At the MACE-MPA-0 (machine-learned potential) level, cubic Ni1 Ta3 [Pm-3n, #223] shows a formation energy per atom of -0.08 eV atom⁻¹.